Computed values

Calculations on the (001) facet of beta-nickel monohydride (t_film = 7.4 Å) with WC (remark: doubtful: it includes the strain energy of another functional's geometry) yield a surface formation energy of 1.56 J/m². Calculations on the (010) facet of C54 titanium digermanide [Fddd, no. 70] (t_film = 10.7 Å) with rev-vdW-DF2 (remark: doubtful: it includes the strain energy of another functional's geometry) yield a surface formation energy of 1.54 J/m². Calculations on the (010) facet of Hf3ZrN4 [C2/m, no. 12] (t_film = 4.8 Å) with PET-OMat-S (machine-learned potential) yield a surface formation energy of 2.44 J/m². With GGA-PBE, we obtain for the (11-20) facet of GeSi2C2Sn [P3m1, no. 156] (t_film = 5.3 Å) a surface formation energy of 0.90 J/m². With rSCAN, we obtain for the (001) facet of barium monosilicide [Cmcm, no. 63] (t_film = 4.1 Å) (remark: doubtful: it includes the strain energy of another functional's geometry) a surface formation energy of 0.53 J/m². Calculations on the (11-20) facet of Ge2SiC [R3m, no. 160] (t_film = 5.3 Å) with rSCAN (remark: doubtful: it includes the strain energy of another functional's geometry) yield a surface formation energy of 0.90 J/m². Calculations on the (11-20) facet of Ga2AlP2As [P3m1, no. 156] (t_film = 5.9 Å) with r²SCAN yield a surface formation energy of 0.93 J/m². With GGA-PBE, we obtain for the (10-10) facet of Zr2NbN3 [P-3m1, no. 164] (t_film = 5.5 Å) (remark: doubtful: it includes the strain energy of another functional's geometry) a surface formation energy of 2.45 J/m². Calculations on the (110) facet of Mg3ZnO4 [P4/mmm, no. 123] (t_film = 6.4 Å) with MACE-MPA-0 (machine-learned potential) yield a surface formation energy of 0.75 J/m². With MACE-MPA-0 (machine-learned potential), we obtain for the (11-20) facet of NaInSe2 [R-3m, no. 166] (t_film = 5.9 Å) a surface formation energy of 0.41 J/m². Calculations on the (010) facet of aluminum orthoniobate [Pnc2, no. 30] (t_film = 11.5 Å) with GGA-PBEsol yield a surface formation energy of 1.88 J/m². Calculations on the (101) facet of dinickel boride [I4/mcm, no. 140] (t_film = 4.8 Å) with PET-OMat-S (machine-learned potential) yield a surface formation energy of 2.25 J/m². With PET-OMAD-S (machine-learned potential), we obtain for the (11-20) surface of Sn5SSe4 [R-3m] (6.3 Å film) a surface formation energy of 0.55 J/m². Calculations on the (11-20) facet of Ga2NAs [R3m, no. 160] (t_film = 7.1 Å) with GGA-PBEsol yield a surface formation energy of 0.27 J/m². Calculations on the (11-20) facet of Cd2SSe [R3m, no. 160] (t_film = 8.6 Å) with WC (remark: doubtful: it includes the strain energy of another functional's geometry) yield a surface formation energy of 0.34 J/m². Calculations on the (110) surface of TiCu2Al [P4mm] (6.2 Å film) with EAM (force field) yield a surface formation energy of 1.35 J/m². With PET-OMAD-S (machine-learned potential), we obtain for the (11-20) facet of ScInN2 [P3m1, no. 156] (t_film = 3.5 Å) a surface formation energy of 1.39 J/m². With SevenNet-0 (machine-learned potential), we obtain for the (11-20) facet of ScInAlN3 [P3m1, no. 156] (t_film = 6.2 Å) a surface formation energy of 1.39 J/m². Calculations on the (100) facet of GeSiO4 [Pmn21, no. 31] (t_film = 8.3 Å) with GGA-PBEsol yield a surface formation energy of 2.26 J/m². With PET-OMAD-S (machine-learned potential), we obtain for the (010) facet of TaWMo [Fmm2, no. 42] (t_film = 6.9 Å) a surface formation energy of 3.06 J/m². Calculations on the (111) facet of K2PtCl6-type rubidium hexachlorotitanate(IV) (t_film = 17.7 Å) with GGA-PBEsol (remark: doubtful: it includes the strain energy of another functional's geometry) yield a surface formation energy of 0.07 J/m². With DFT-LDA, we obtain for the (010) facet of Bi2Sb2Se3Te3 [Cm, no. 8] (t_film = 6.3 Å) a surface formation energy of 0.55 J/m². With DFT-LDA, we obtain for the (010) surface of Cu3In2AlO6 [C2/m] (4.8 Å film) (remark: doubtful: it includes the strain energy of another functional's geometry) a surface formation energy of 1.28 J/m². Calculations on the (010) surface of SnSiO4 [Cmmm] (13.0 Å film) with r²SCAN yield a surface formation energy of 1.40 J/m².